Simulation summary

With r2SCAN, we obtain for FeCo9 in P-6m2 a formation energy from the elements of 0.0 eV/atom.

Calculations on a neutral V vacancy (site 2 of 4) in V6WMo in Amm2 (32-atom cell) with PBEsol yield a density of states within about 0.4 eV of the Fermi energy of 1.273 states/eV per atom.

Calculations on substitutional Cd on the Au site (next to 4 Al, 1 Au and 5 Mn) in AlAu3Mn2 in P4mm, tetragonal (1 in every 12 substituted) with HSE06 (remark: doubtful: it includes the strain energy of another functional's geometry) yield a substitutional energy of 1.1 eV.

Calculations on a Pt4Fe3Ti2(001) slab in C2/m, monoclinic (7.7 Å thick layer) with PBEsol yield a vacuum work function of 4.4 eV.

With PET-OMAD-S+D3(BJ) (machine-learned potential), we obtain for ordered CdS0.6Se0.4 in Imm2, orthorhombic a cell volume per atom of 25 Å^3/atom.

With PBEsol, we obtain for ordered Mg0.125Zn0.875Se0.125Te0.875 in Pmm2, orthorhombic (remark: doubtful) a one-third of the trace of the high-frequency dielectric tensor of 8.413 and a zero-frequency electronic refractive index (directional average) of 2.901.

Calculations on a neutral vanadium self-interstitial in VMo2Se6 in Cm, monoclinic (27-atom host supercell, chemical potentials taken from the elemental phases) with BEEF-vdW (remark: doubtful: it includes the strain energy of another functional's geometry) yield a formation enthalpy of -0.1 eV.

With r2SCAN+rVV10, we obtain for substitutional P on the Te site in ordered Mg0.5Cd0.5S0.75Te0.25 in P3m1, trigonal (1 in every 4 substituted) (remark: doubtful: the moment doesn't fit the electron count, so bands are partly filled on this k-mesh) a calculated largest energy gap near the Fermi level of 0.659 eV and a calculated energy of the lowest unoccupied state relative to the highest occupied state of 0.000 eV.

With r2SCAN, we obtain for a neutral Ba monovacancy (11-fold site) in YBa2B2O6Cl in P21/m, monoclinic (48-atom host supercell) a net spin magnetic moment per cell of 2 μ_B and a largest atomic spin magnetic moment of 0.248 μ_B.

With HSE06, we obtain for LiAgBa2Te2F2 in P-4m2, tetragonal a cell volume per atom of 25 Å^3/atom.

Calculations on an atomically thin sheet of Sn2ZrSe6 in R-3, rhombohedral (2L) with HSE06+D3 yield a calculated smallest valence-to-conduction band gap at the same k-point of 1.238 eV.

Calculations on substitutional Se on the As site (site 1 of 2) in ordered AlP0.4As0.6 in C2, monoclinic (x_Se = 16.7%) with HSE06 yield a calculated energy of the lowest unoccupied state relative to the highest occupied state of 0.000 eV.

Calculations on an atomically thin sheet of CoTeBr in C2/m, monoclinic (2L) with optPBE-vdW yield a calculated smallest valence-to-conduction band gap at the same k-point of 0.670 eV.

Calculations on a H2V2O5(100) slab in C2/m, monoclinic (17.9 Å thick layer) with r2SCAN yield a γ_surf of 0.5 J/m2.

With HSE06+D3(BJ), we obtain for Se36S17I in C2 a calculated largest energy gap near the Fermi level of 0.750 eV and a largest atomic spin magnetic moment of 0.213 μ_B.

Calculations on a ZnCu5Au4(010) slab in C2/m, monoclinic (7.7 Å thick layer) with PBEsol yield a density of states within about 0.2 eV of the Fermi energy of 0.330 states/eV per atom.

With PBEsol, we obtain for Cu2Ag5 in C2/m, monoclinic a cell volume per atom of 15 Å^3/atom.

Calculations on Sc2SnN in P63/mmc with PBEsol yield a density of states within about 0.4 eV of the Fermi energy of 0.343 states/eV per atom.

With SevenNet-0 (machine-learned potential), we obtain for SnZn2O4 in Cmmm, orthorhombic a formation energy from the elements of -1.5 eV/atom.

Calculations on AlInScN3 in C2/c, monoclinic with PET-OMat-S (machine-learned potential) yield a cell volume per atom of 11 Å^3/atom.

Calculations on NiRhLaSi2 in P4/nmm, tetragonal with r2SCAN yield a formation energy from the elements of -1.0 eV/atom.

Calculations on Ga2In3BAsSb5 in Pmm2 with PBEsol yield a density of states within about 0.4 eV of the Fermi energy of 0.090 states/eV per atom and a formation energy referenced to the Pmm2 phases of Ga2B4AsSb5 and Ga2In4AsSb5 of 58.91 meV atom⁻¹.

With PBEsol, we obtain for ordered CdS0.5Se0.25Te0.25 in Amm2, orthorhombic a calculated largest energy gap near the Fermi level of 0.266 eV and a calculated energy of the lowest unoccupied state relative to the highest occupied state of 0.266 eV.

Calculations on Sn2Ag4Ba3 in C2/m, monoclinic with HISS yield a calculated band gap Eg of 0.0 eV.